Relaxed structures from a DFT study of these cases:
- atomic N on the Si/Ti-terminated C54-TiSi2(131) surface; axes a < b < c, 1.4 N atoms/nm²
- subsurface interstitial N under the Si/Ti-terminated C54-TiSi2(131) surface; axes a < b < c, 1.4 N atoms/nm²
- inward diffusion of N at the Si/Ti-terminated C54-TiSi2(131) surface; axes a < b < c, 1.4 N atoms/nm²
- outward diffusion of N at the Si/Ti-terminated C54-TiSi2(131) surface; axes a < b < c, 1.4 N atoms/nm²
- the transition state for diffusion of N into the Si/Ti-terminated C54-TiSi2(131) surface; axes a < b < c, 1.4 N atoms/nm²

They can include metastable forms, forms that only their symmetry keeps from distorting, and reference structures, such as a clean host or a free molecule. Many lattices were held, and may come from another functional. Learned potentials proposed many of the starting structures, and made any amorphous part.

A slab (1 N, 40 Si and 20 Ti atoms), relaxed in rev-vdW-DF2 with the first 18 atoms held:
61
Lattice="8.3057 0 0 -4.139 8.8658 0 0 0 23.3" pbc="T T F"
Si -1.577 3.965 5.5
Si 1.216 3.954 5.54
Ti 3.972 3.96 5.52
Ti -2.25 8.393 5.52
Si 0.507 8.398 5.5
Si 3.299 8.387 5.54
Si 0.493 1.588 6.075
Si 3.285 1.577 6.115
Ti 6.042 1.582 6.095
Ti -0.18 6.015 6.095
Si 2.576 6.021 6.075
Si 5.368 6.01 6.115
Ti -0.194 3.316 7.821
Si 2.562 3.321 7.801
Si 5.355 3.31 7.841
Si -0.868 7.743 7.841
Ti 1.889 7.749 7.821
Si 4.646 7.754 7.801
Si 4.606 0.957 8.316
Si -1.613 5.384 8.331
Ti 1.867 0.942 8.365
Si 7.419 0.935 8.367
Si 1.199 5.362 8.39
Ti 3.944 5.372 8.367
Si 1.201 2.65 10.134
Ti 3.95 2.689 10.088
Si 6.699 2.673 10.065
Ti -2.261 7.106 10.107
Si 0.48 7.094 10.088
Si 3.265 7.093 10.125
Si 0.471 0.263 10.607
Si 3.26 0.315 10.675
Ti 6.014 0.296 10.694
Si 2.546 4.746 10.69
Si 5.34 4.73 10.672
Ti -0.199 4.705 10.82
Ti -0.22 1.908 12.366
Si 5.334 2.049 12.448
Si 2.582 2.076 12.374
Si 4.606 6.521 12.373
Ti 1.878 6.576 12.418
Si -0.865 6.581 12.482
N -0.161 3.741 12.941
Si -1.837 4.33 12.9
Ti 3.929 4.139 13.032
Ti -2.316 8.593 12.957
Si 0.455 8.599 13.008
Si 3.292 8.489 13.123
Si 1.465 4.327 13.27
Ti 3.962 1.488 14.696
Si 6.61 1.477 14.694
Ti -2.31 5.965 14.708
Si 0.356 6.052 14.729
Si 1.271 1.417 14.787
Si 3.296 5.95 14.776
Ti -0.243 3.544 15.005
Si 5.408 3.562 15.252
Si -3.712 8.03 15.32
Ti 1.817 7.989 15.313
Si -0.997 8.084 15.302
Si 2.431 3.499 15.361

A slab (1 N, 40 Si and 20 Ti atoms), relaxed in rev-vdW-DF2 with the first 18 atoms held:
61
Lattice="8.3057 0 0 -4.139 8.8658 0 0 0 23.3" pbc="T T F"
Si -1.577 3.965 5.5
Si 1.216 3.954 5.54
Ti 3.972 3.96 5.52
Ti -2.25 8.393 5.52
Si 0.507 8.398 5.5
Si 3.299 8.387 5.54
Si 0.493 1.588 6.075
Si 3.285 1.577 6.115
Ti 6.042 1.582 6.095
Ti -0.18 6.015 6.095
Si 2.576 6.021 6.075
Si 5.368 6.01 6.115
Ti -0.194 3.316 7.821
Si 2.562 3.321 7.801
Si 5.355 3.31 7.841
Si -0.868 7.743 7.841
Ti 1.889 7.749 7.821
Si 4.646 7.754 7.801
Si 4.608 0.957 8.324
Si -1.612 5.388 8.315
Ti 1.865 0.94 8.368
Si 7.422 0.931 8.381
Si 1.198 5.364 8.38
Ti 3.945 5.375 8.364
Si 1.189 2.662 10.141
Ti 3.95 2.673 10.107
Si 6.721 2.66 10.095
Ti -2.272 7.11 10.087
Si 0.496 7.093 10.101
Si 3.266 7.106 10.129
Si 0.457 0.312 10.679
Si 3.276 0.294 10.668
Ti 6.009 0.3 10.683
Ti -0.214 4.72 10.694
Si 2.546 4.738 10.668
Si 5.363 4.715 10.659
Si 4.599 6.445 12.235
Si 2.534 2.018 12.385
Si -0.856 6.445 12.439
Ti -0.226 2.031 12.461
Si 5.348 2.017 12.455
Ti 1.901 6.464 12.479
Ti 3.925 4.089 12.945
Si 0.468 8.514 12.949
Si 1.202 4.048 13.046
Si -1.65 4.117 12.958
Ti -2.26 8.479 12.975
Si 3.358 8.467 13.223
Ti -2.414 6.016 14.617
N -3.485 8.215 14.573
Ti 3.907 1.396 14.682
Si 6.542 1.425 14.698
Si 0.34 5.812 14.739
Si 1.202 1.266 14.759
Si 3.177 5.725 14.754
Ti -0.248 3.376 15.225
Si 5.259 3.58 15.231
Si 2.512 3.469 15.262
Ti 1.791 7.85 15.254
Si -0.802 7.885 15.342
Si 4.261 7.419 16.102

A slab (1 N, 40 Si and 20 Ti atoms), relaxed in rev-vdW-DF2 with the first 18 atoms held:
61
Lattice="8.3057 0 0 -4.139 8.8658 0 0 0 23.3" pbc="T T F"
Si -1.577 3.965 5.5
Si 1.216 3.954 5.54
Ti 3.972 3.96 5.52
Ti -2.25 8.393 5.52
Si 0.507 8.398 5.5
Si 3.299 8.387 5.54
Si 0.493 1.588 6.075
Si 3.285 1.577 6.115
Ti 6.042 1.582 6.095
Ti -0.18 6.015 6.095
Si 2.576 6.021 6.075
Si 5.368 6.01 6.115
Ti -0.194 3.316 7.821
Si 2.562 3.321 7.801
Si 5.355 3.31 7.841
Si -0.868 7.743 7.841
Ti 1.889 7.749 7.821
Si 4.646 7.754 7.801
Si 4.608 0.954 8.326
Si -1.615 5.387 8.316
Ti 1.867 0.938 8.371
Si 7.424 0.929 8.383
Si 1.202 5.365 8.382
Ti 3.945 5.374 8.364
Si 1.183 2.662 10.141
Ti 3.943 2.671 10.11
Si 6.703 2.657 10.086
Ti -2.272 7.108 10.093
Si 0.492 7.095 10.096
Si 3.269 7.094 10.136
Si 0.471 0.298 10.678
Si 3.27 0.281 10.707
Ti 6.012 0.286 10.686
Ti -0.223 4.726 10.655
Si 5.329 4.737 10.668
Si 2.527 4.756 10.658
Ti -0.22 2.031 12.433
Si 2.546 2.003 12.371
Si 4.65 6.469 12.397
Si 5.331 1.981 12.46
Si -0.812 6.411 12.463
Ti 1.885 6.442 12.503
Si -1.722 4.061 12.818
Ti 3.89 4.094 12.934
Si 1.168 4.078 13.033
Ti -2.246 8.497 12.985
Si 0.456 8.494 12.974
Si 3.321 8.502 13.054
N 0.296 5.418 14.124
Ti -2.119 5.82 14.639
Si 1.242 1.428 14.707
Ti 3.954 1.427 14.681
Si 6.597 1.451 14.663
Si 3.411 5.819 14.801
Ti -0.267 3.586 15.104
Si 5.215 3.589 15.243
Si -3.625 7.92 15.247
Ti 1.884 7.886 15.206
Si 2.519 3.507 15.282
Si -0.953 8.011 15.402
Si 0.361 5.934 15.879

A slab (1 N, 40 Si and 20 Ti atoms), relaxed in rev-vdW-DF2 with the first 18 atoms held:
61
Lattice="8.3057 0 0 -4.139 8.8658 0 0 0 23.3" pbc="T T F"
Si -1.577 3.965 5.5
Si 1.216 3.954 5.54
Ti 3.972 3.96 5.52
Ti -2.25 8.393 5.52
Si 0.507 8.398 5.5
Si 3.299 8.387 5.54
Si 0.493 1.588 6.075
Si 3.285 1.577 6.115
Ti 6.042 1.582 6.095
Ti -0.18 6.015 6.095
Si 2.576 6.021 6.075
Si 5.368 6.01 6.115
Ti -0.194 3.316 7.821
Si 2.562 3.321 7.801
Si 5.355 3.31 7.841
Si -0.868 7.743 7.841
Ti 1.889 7.749 7.821
Si 4.646 7.754 7.801
Si 4.588 0.96 8.3
Si -1.625 5.406 8.318
Ti 1.862 0.948 8.377
Si 7.434 0.925 8.376
Si 1.206 5.357 8.394
Ti 3.948 5.37 8.363
Si 6.699 2.901 9.937
Si 1.163 2.677 10.142
Si 3.301 7.043 10.146
Si 0.442 7.082 10.064
Ti -2.273 7.152 10.112
Ti 4.027 2.68 10.176
Ti 6.018 0.19 10.643
Si 0.462 0.315 10.689
Si 3.23 0.315 10.725
Si 2.529 4.732 10.686
Ti -0.209 4.781 10.742
Si 5.314 4.839 10.751
N 5.971 1.976 11.25
Ti -0.322 2.093 12.411
Si 2.529 2.111 12.415
Si 4.621 6.571 12.442
Si -0.917 6.534 12.475
Ti 1.857 6.501 12.452
Si 5.293 2.249 12.824
Ti 3.865 4.238 13.037
Si -1.646 4.251 13.03
Si 0.415 8.531 13.03
Ti -2.317 8.613 13.03
Si 1.161 4.11 13.098
Si 3.282 8.534 13.158
Ti 3.898 1.446 14.685
Ti -2.319 5.92 14.74
Si 0.338 5.935 14.719
Si 1.168 1.479 14.776
Si 6.581 1.478 14.761
Si 3.271 5.928 14.802
Ti -0.299 3.524 15.29
Si 2.459 3.557 15.302
Ti 1.78 7.932 15.319
Si -3.738 8.021 15.342
Si -0.983 8.017 15.327
Si 5.179 3.598 15.373

A slab (1 N, 40 Si and 20 Ti atoms), relaxed in rev-vdW-DF2 with the first 18 atoms held:
61
Lattice="8.3057 0 0 -4.139 8.8658 0 0 0 23.3" pbc="T T F"
Si -1.577 3.965 5.5
Si 1.216 3.954 5.54
Ti 3.972 3.96 5.52
Ti -2.25 8.393 5.52
Si 0.507 8.398 5.5
Si 3.299 8.387 5.54
Si 0.493 1.588 6.075
Si 3.285 1.577 6.115
Ti 6.042 1.582 6.095
Ti -0.18 6.015 6.095
Si 2.576 6.021 6.075
Si 5.368 6.01 6.115
Ti -0.194 3.316 7.821
Si 2.562 3.321 7.801
Si 5.355 3.31 7.841
Si -0.868 7.743 7.841
Ti 1.889 7.749 7.821
Si 4.646 7.754 7.801
Si 4.602 0.957 8.35
Si -1.606 5.362 8.274
Si 7.424 0.922 8.366
Si 1.202 5.365 8.373
Ti 3.953 5.375 8.396
Ti 1.867 0.937 8.499
Si 6.678 2.728 10.084
Ti 3.948 2.767 10.101
Ti -2.26 7.009 10.08
Si 0.52 7.117 10.092
Si 3.25 7.123 10.14
Si 1.203 2.822 10.173
Si 0.222 0.61 10.62
N -2.295 8.829 10.601
Ti 6.013 0.322 10.699
Ti -0.238 4.795 10.711
Si 2.557 4.822 10.735
Si 5.33 4.724 10.767
Si 3.489 0.494 10.866
Si 2.534 2.206 12.441
Si 4.62 6.532 12.435
Si 5.372 2.085 12.501
Ti -0.213 2.158 12.515
Si -0.856 6.489 12.523
Ti 1.891 6.541 12.502
Ti -2.293 8.634 12.85
Si -1.645 4.168 12.989
Ti 3.941 4.193 13.027
Si 0.445 8.567 12.968
Si 3.299 8.584 13.048
Si 1.205 4.182 13.113
Ti 3.963 1.473 14.674
Si 6.59 1.502 14.73
Ti -2.274 5.897 14.702
Si 0.353 5.945 14.748
Si 1.288 1.454 14.766
Si 3.318 5.906 14.803
Ti 1.824 7.95 15.24
Si -3.663 8.02 15.205
Si -1.012 8.058 15.248
Ti -0.257 3.507 15.252
Si 2.533 3.546 15.315
Si 5.258 3.59 15.317

A slab (1 N, 40 Si and 20 Ti atoms), relaxed in rev-vdW-DF2 with the first 18 atoms held:
61
Lattice="8.3057 0 0 -4.139 8.8658 0 0 0 23.3" pbc="T T F"
Si -1.577 3.965 5.5
Si 1.216 3.954 5.54
Ti 3.972 3.96 5.52
Ti -2.25 8.393 5.52
Si 0.507 8.398 5.5
Si 3.299 8.387 5.54
Si 0.493 1.588 6.075
Si 3.285 1.577 6.115
Ti 6.042 1.582 6.095
Ti -0.18 6.015 6.095
Si 2.576 6.021 6.075
Si 5.368 6.01 6.115
Ti -0.194 3.316 7.821
Si 2.562 3.321 7.801
Si 5.355 3.31 7.841
Si -0.868 7.743 7.841
Ti 1.889 7.749 7.821
Si 4.646 7.754 7.801
Si 7.432 0.917 8.342
Si 4.596 0.97 8.342
Si -1.597 5.407 8.264
Ti 1.862 0.939 8.37
Si 1.21 5.358 8.398
Ti 3.951 5.367 8.415
Si 6.814 2.606 10.029
Si 1.196 2.652 10.148
Ti -2.305 7.089 10.121
Si 0.455 7.109 10.098
Ti 3.983 2.695 10.191
Si 3.237 7.094 10.156
Si 5.507 4.689 10.51
Si 0.436 0.297 10.67
Si 3.216 0.307 10.728
Ti 5.988 0.288 10.681
Ti -0.192 4.724 10.682
Si 2.486 4.76 10.685
N 5.134 3.647 11.978
Ti -0.252 2.024 12.436
Si 2.454 2.058 12.413
Si -0.996 6.446 12.434
Si 4.557 6.518 12.398
Si 5.266 1.891 12.478
Ti 1.813 6.462 12.482
Si -1.609 4.148 12.948
Si 0.318 8.455 12.985
Ti -2.369 8.571 12.975
Si 3.234 8.501 13.088
Si 1.105 4.082 13.152
Ti 3.719 4.172 13.212
Ti 3.841 1.441 14.643
Si 6.485 1.511 14.629
Si 1.139 1.435 14.742
Ti -2.405 5.864 14.678
Si 0.235 5.922 14.768
Si 3.147 5.967 14.882
Ti 1.675 7.968 15.246
Ti -0.398 3.488 15.274
Si -1.097 7.994 15.313
Si 4.544 7.998 15.293
Si 2.302 3.502 15.423
Si 5.209 3.533 15.37

A slab (1 N, 40 Si and 20 Ti atoms), relaxed in rev-vdW-DF2 with the first 18 atoms held:
61
Lattice="8.3057 0 0 -4.139 8.8658 0 0 0 23.3" pbc="T T F"
Si -1.577 3.965 5.5
Si 1.216 3.954 5.54
Ti 3.972 3.96 5.52
Ti -2.25 8.393 5.52
Si 0.507 8.398 5.5
Si 3.299 8.387 5.54
Si 0.493 1.588 6.075
Si 3.285 1.577 6.115
Ti 6.042 1.582 6.095
Ti -0.18 6.015 6.095
Si 2.576 6.021 6.075
Si 5.368 6.01 6.115
Ti -0.194 3.316 7.821
Si 2.562 3.321 7.801
Si 5.355 3.31 7.841
Si -0.868 7.743 7.841
Ti 1.889 7.749 7.821
Si 4.646 7.754 7.801
Si 4.608 0.958 8.316
Si -1.612 5.391 8.325
Ti 1.864 0.939 8.353
Si 7.421 0.933 8.373
Si 1.201 5.36 8.394
Ti 3.947 5.373 8.379
Si 1.18 2.668 10.114
Ti 3.941 2.687 10.094
Si 6.701 2.675 10.067
Ti -2.271 7.101 10.114
Si 0.49 7.089 10.12
Si 3.274 7.086 10.15
Si 0.464 0.291 10.644
Si 3.258 0.301 10.66
Ti 6.022 0.288 10.661
Ti -0.218 4.725 10.687
Si 2.529 4.748 10.695
Si 5.336 4.731 10.693
Si 2.53 2.022 12.345
Si 5.325 2.028 12.345
Ti -0.209 2.03 12.373
Si -0.843 6.437 12.496
Si 4.629 6.453 12.456
Ti 1.89 6.441 12.593
Ti 3.941 4.047 12.948
Si -1.634 4.093 12.944
Ti -2.283 8.517 12.949
Si 0.432 8.528 12.896
Si 3.32 8.535 13.035
Si 1.199 4.002 13.064
Si 6.588 1.578 14.459
Ti 3.946 1.426 14.584
Si 1.242 1.389 14.688
Si 0.293 5.724 14.729
Ti -2.279 5.851 14.707
N 1.936 6.339 14.924
Si 3.507 5.533 14.97
Si -3.699 7.965 15.243
Ti 1.756 8.174 15.229
Ti -0.274 3.382 15.266
Si 5.267 3.522 15.329
Si -1.035 8.019 15.301
Si 2.505 3.379 15.366

A slab (1 N, 40 Si and 20 Ti atoms), relaxed in rev-vdW-DF2 with the first 18 atoms held:
61
Lattice="8.3057 0 0 -4.139 8.8658 0 0 0 23.3" pbc="T T F"
Si -1.577 3.965 5.5
Si 1.216 3.954 5.54
Ti 3.972 3.96 5.52
Ti -2.25 8.393 5.52
Si 0.507 8.398 5.5
Si 3.299 8.387 5.54
Si 0.493 1.588 6.075
Si 3.285 1.577 6.115
Ti 6.042 1.582 6.095
Ti -0.18 6.015 6.095
Si 2.576 6.021 6.075
Si 5.368 6.01 6.115
Ti -0.194 3.316 7.821
Si 2.562 3.321 7.801
Si 5.355 3.31 7.841
Si -0.868 7.743 7.841
Ti 1.889 7.749 7.821
Si 4.646 7.754 7.801
Si 4.607 0.958 8.321
Si -1.613 5.394 8.32
Ti 1.866 0.942 8.367
Si 7.425 0.93 8.384
Si 1.204 5.364 8.386
Ti 3.95 5.374 8.367
Si 1.193 2.662 10.135
Ti 3.953 2.667 10.109
Si 6.708 2.668 10.088
Ti -2.276 7.103 10.108
Si 0.481 7.11 10.077
Si 3.264 7.096 10.125
Si 0.462 0.308 10.664
Si 3.241 0.302 10.689
Ti 6.008 0.298 10.685
Ti -0.203 4.732 10.689
Si 2.568 4.731 10.677
Si 5.337 4.733 10.681
Si 4.615 6.47 12.347
Ti -0.223 2.026 12.433
Si 2.544 2.074 12.383
Si -0.887 6.474 12.421
Ti 1.846 6.469 12.392
Si 5.305 1.976 12.456
Si -1.66 4.053 12.858
Si 1.224 4.082 13.049
Si 0.467 8.503 13.008
Si 3.286 8.462 13.01
Ti -2.293 8.559 13.02
Ti 4.01 4.101 13.177
Si 6.651 1.298 14.583
Ti 3.864 1.407 14.649
N 5.932 4.114 14.623
Si 0.374 5.942 14.639
Ti -2.324 6.02 14.593
Si 1.163 1.43 14.729
Si 3.221 5.976 14.673
Ti -0.37 3.498 15.143
Si 2.36 3.536 15.257
Ti 1.8 7.883 15.322
Si -0.919 7.996 15.358
Si 4.53 8.028 15.357
Si 5.526 2.908 15.911

A slab (1 N, 40 Si and 20 Ti atoms), relaxed in rev-vdW-DF2 with the first 18 atoms held:
61
Lattice="8.3057 0 0 -4.139 8.8658 0 0 0 23.3" pbc="T T F"
Si -1.577 3.965 5.5
Si 1.216 3.954 5.54
Ti 3.972 3.96 5.52
Ti -2.25 8.393 5.52
Si 0.507 8.398 5.5
Si 3.299 8.387 5.54
Si 0.493 1.588 6.075
Si 3.285 1.577 6.115
Ti 6.042 1.582 6.095
Ti -0.18 6.015 6.095
Si 2.576 6.021 6.075
Si 5.368 6.01 6.115
Ti -0.194 3.316 7.821
Si 2.562 3.321 7.801
Si 5.355 3.31 7.841
Si -0.868 7.743 7.841
Ti 1.889 7.749 7.821
Si 4.646 7.754 7.801
Si 4.608 0.956 8.32
Si -1.613 5.389 8.325
Ti 1.863 0.941 8.368
Si 7.423 0.93 8.382
Si 1.199 5.364 8.381
Ti 3.948 5.373 8.366
Si 1.181 2.661 10.137
Ti 3.952 2.67 10.104
Si 6.705 2.665 10.089
Ti -2.273 7.109 10.104
Si 0.486 7.098 10.088
Si 3.271 7.092 10.137
Si 0.459 0.305 10.671
Si 3.248 0.302 10.676
Ti 6.011 0.293 10.683
Ti -0.22 4.727 10.683
Si 2.548 4.73 10.668
Si 5.34 4.728 10.691
Ti -0.216 2.024 12.45
Si 2.543 2.046 12.372
Si 5.344 2.014 12.449
Si -0.88 6.464 12.418
Ti 1.884 6.461 12.424
Si 4.627 6.473 12.375
Si -1.629 4.099 12.899
Si 0.46 8.506 12.95
Si 1.219 4.059 13.042
Ti 3.931 4.1 12.994
Ti -2.291 8.544 12.982
Si 3.298 8.49 13.077
Ti 3.896 1.373 14.629
Si 0.412 5.892 14.558
Si 6.576 1.401 14.667
Si 3.254 5.842 14.718
Si 1.195 1.406 14.761
Ti -2.255 5.749 14.775
Ti 1.816 7.87 15.249
Si 5.093 3.372 15.322
Ti -0.364 3.542 15.281
Si 2.46 3.491 15.309
Si -3.696 7.935 15.258
Si -0.962 7.945 15.29
N -1.987 4.325 16.094

A slab (1 N, 40 Si and 20 Ti atoms), relaxed in rev-vdW-DF2 with the first 18 atoms held:
61
Lattice="8.3057 0 0 -4.139 8.8658 0 0 0 23.3" pbc="T T F"
Si -1.577 3.965 5.5
Si 1.216 3.954 5.54
Ti 3.972 3.96 5.52
Ti -2.25 8.393 5.52
Si 0.507 8.398 5.5
Si 3.299 8.387 5.54
Si 0.493 1.588 6.075
Si 3.285 1.577 6.115
Ti 6.042 1.582 6.095
Ti -0.18 6.015 6.095
Si 2.576 6.021 6.075
Si 5.368 6.01 6.115
Ti -0.194 3.316 7.821
Si 2.562 3.321 7.801
Si 5.355 3.31 7.841
Si -0.868 7.743 7.841
Ti 1.889 7.749 7.821
Si 4.646 7.754 7.801
Si 4.603 0.956 8.313
Si -1.604 5.388 8.33
Ti 1.863 0.931 8.359
Si 7.41 0.937 8.388
Si 1.19 5.377 8.392
Ti 3.956 5.386 8.373
Si 1.169 2.584 10.135
Ti 3.965 2.638 10.117
Si 6.71 2.697 10.099
Ti -2.287 7.102 10.101
Si 0.468 7.133 10.074
Si 3.252 7.115 10.141
Si 2.538 4.652 10.448
Si 0.455 0.278 10.708
Si 3.231 0.279 10.677
Ti 5.997 0.326 10.716
Si 5.332 4.74 10.71
Ti -0.124 4.728 10.779
N 1.814 4.795 12.053
Si 2.52 1.966 12.379
Si 4.603 6.517 12.393
Ti -0.255 2.01 12.452
Si 5.317 2.065 12.484
Si -0.909 6.5 12.48
Ti 1.852 6.646 12.498
Ti 3.813 4.144 12.931
Si -1.639 4.114 12.983
Ti -2.327 8.529 13.023
Si 0.388 8.606 12.992
Si 3.311 8.564 13.171
Si 1.185 3.795 13.337
Ti 3.89 1.445 14.697
Si 6.529 1.489 14.713
Ti -2.32 5.878 14.67
Si 1.187 1.405 14.832
Si 0.289 5.916 14.791
Si 3.342 5.859 14.838
Ti -0.326 3.494 15.311
Si 5.16 3.603 15.257
Ti 1.77 7.916 15.26
Si -1.024 7.998 15.329
Si 2.503 3.574 15.413
Si 4.563 7.935 15.368

A slab (1 N, 40 Si and 20 Ti atoms), relaxed in rev-vdW-DF2 with the first 18 atoms held:
61
Lattice="8.3057 0 0 -4.139 8.8658 0 0 0 23.3" pbc="T T F"
Si -1.577 3.965 5.5
Si 1.216 3.954 5.54
Ti 3.972 3.96 5.52
Ti -2.25 8.393 5.52
Si 0.507 8.398 5.5
Si 3.299 8.387 5.54
Si 0.493 1.588 6.075
Si 3.285 1.577 6.115
Ti 6.042 1.582 6.095
Ti -0.18 6.015 6.095
Si 2.576 6.021 6.075
Si 5.368 6.01 6.115
Ti -0.194 3.316 7.821
Si 2.562 3.321 7.801
Si 5.355 3.31 7.841
Si -0.868 7.743 7.841
Ti 1.889 7.749 7.821
Si 4.646 7.754 7.801
Si 4.602 0.954 8.321
Si -1.633 5.392 8.296
Ti 1.859 0.946 8.367
Si 7.422 0.93 8.389
Si 1.228 5.365 8.369
Ti 3.952 5.373 8.361
Si 0.475 7.151 10.003
Ti 3.952 2.655 10.116
Si 6.697 2.657 10.111
Si 3.286 7.106 10.115
Si 1.182 2.656 10.156
Ti -2.238 7.066 10.156
Ti -0.203 4.747 10.625
Si 2.6 4.738 10.596
Si 0.466 0.287 10.682
Si 3.245 0.292 10.711
Ti 6.007 0.284 10.703
Si 5.335 4.71 10.74
Si 5.233 1.949 12.443
Si 2.429 2.054 12.373
N 0.383 5.289 12.439
Ti 1.924 6.454 12.402
Si 4.581 6.459 12.423
Ti -0.263 1.991 12.479
Si -1.067 6.341 12.542
Ti 3.834 4.08 13.004
Ti -2.319 8.499 13.01
Si 0.403 8.459 12.975
Si 3.281 8.511 13.132
Si -1.818 3.918 13.168
Si 1.188 4.01 13.423
Ti 3.853 1.358 14.662
Si 6.488 1.413 14.708
Ti -2.361 5.781 14.734
Si 1.184 1.373 14.8
Si 3.208 5.776 14.82
Ti 1.76 7.841 15.236
Si -0.969 7.875 15.28
Si 4.541 7.886 15.304
Ti -0.367 3.394 15.359
Si 5.153 3.475 15.361
Si 2.514 3.448 15.506
Si 0.226 5.824 15.481
